Computed values

| Compound | Symmetry | System | Theory | Result |
|---|---|---|---|---|
| 4H-SiC | P63mc | F on C's site next to Ga on Si's site, 4H polytype, charge 0, Cs symmetry, local vibrational mode: the only one, mainly a stretch of Si-F, in a phonon gap | r²SCAN | kinetic energy distribution (KED) fraction for the F atom in the defect 0.43; fraction of the mode's kinetic energy on a Si atom 1.65 Å from the defect's F atom 0.31; angle between the c axis and the displacement of the defect F atom 13 degrees |
| hexagonal GaN | - | pair made of an interstitial H atom and a Fe-for-Ga substitution (H_i–Fe_Ga), charge 0, Cs symmetry, local vibrational mode: the 4th highest of 4, mostly of atoms other than the defect's H, in a phonon gap | r²SCAN | fraction of the mode's kinetic energy on one N atom 1.03 Å from the defect H atom 0.74; kinetic energy distribution (KED) fraction for the H atom in the defect 0.04; fraction of the mode's kinetic energy on a Fe atom 1.85 Å from the defect's H atom 0.03 |
| monoclinic HfO2 | P2_1/c, no. 14 | pair made of an interstitial H atom and a Si-for-Hf substitution (H_i–Si_Hf), charge -1, C1 symmetry, local vibrational mode: the highest of 6, mainly a stretch of Si-H | r²SCAN | kinetic energy distribution (KED) fraction for the H atom in the defect 0.97; kinetic energy distribution (KED) fraction for the Si atom in the defect 0.03 |
| diamond cubic Si | Fd-3m, no. 227 | pair made of an interstitial O atom and a substitutional Se impurity (O_i–Se_Si), charge +1, Cs symmetry, local vibrational mode: the highest of 2, an asymmetric Si-O-Si stretch | r²SCAN | kinetic energy distribution (KED) fraction for the O atom in the defect 0.80; fraction of the mode's kinetic energy on a Si atom 1.60 Å from the defect's O atom 0.13; fraction of the mode's kinetic energy on a Si atom 1.64 Å from the defect's O atom 0.07; vibration angle of the defect's O atom from a ⟨111⟩ direction 3 degrees |